WRe2C in P-6m2 was studied in DFT (r2SCAN), where its magnetic moment per atom equals 0.00 Bohr magnetons per atom.
rhombohedral tungsten beryllium carbide W2Be2C3 in R-3m was studied in DFT (r2SCAN), where its magnetic moment per atom equals 0.00 Bohr magnetons per atom.
hexagonal barium fluoride BaF2 in P63mc was studied in DFT (PBE), where its magnetic moment per atom equals 0.00 Bohr magnetons per atom.
K3Mo2Cl9 in P63/m was studied in r2SCAN+rVV10, where its magnetic moment per atom equals 0.00 Bohr magnetons per atom.
Within DFT (r2SCAN), monoclinic lithium osmium oxide Li3OsO4 in P21/c is found to have a magnetic moment per atom of 0.00 Bohr magnetons per atom.
Within DFT (r2SCAN), cubic ordered Tm3In0.5Al0.5 in Fm-3m (remark: 4f moments left out; the magnetic order is undecided) is found to have a magnetic moment per atom of 0.15 Bohr magnetons per atom.
Within r2SCAN+rVV10, monoclinic cesium copper selenide Cs3Cu8Se6 in C2/m is found to have a magnetic moment per atom of 0.00 Bohr magnetons per atom.
rhombohedral lithium iron fluoride LiFeF4 in R-3 was studied in DFT (r2SCAN), where its magnetic moment per atom equals 0.00 Bohr magnetons per atom.
Within r2SCAN+rVV10, α-Zn2BaAs2 is found to have a magnetic moment per atom of 0.00 Bohr magnetons per atom.
NaLiTe in P63/mmc was studied in DFT (PBE), where its magnetic moment per atom equals 0.00 Bohr magnetons per atom.
cubic cesium platinum fluoride Cs2PtF6 in Fm-3m was studied in hybrid DFT (HSE06), where its magnetic moment per atom equals 0.00 Bohr magnetons per atom.
rhombohedral AgAsF6 in R-3 was studied in DFT (r2SCAN), where its magnetic moment per atom equals 0.00 Bohr magnetons per atom.
Within r2SCAN+D4, monoclinic S7O in P21 is found to have a magnetic moment per atom of 0.00 Bohr magnetons per atom.
Within DFT (r2SCAN), trigonal titanium mercury boride Ti6Hg2B in P-3m1 is found to have a magnetic moment per atom of 0.60 Bohr magnetons per atom.
hexagonal ScPtBe intermetallic in P63/mmc was studied in DFT (r2SCAN), where its magnetic moment per atom equals 0.00 Bohr magnetons per atom.
Within r2SCAN+U, monoclinic vanadium molybdenum oxide V2MoO6 in C2/m is found to have a magnetic moment per atom of 0.44 Bohr magnetons per atom.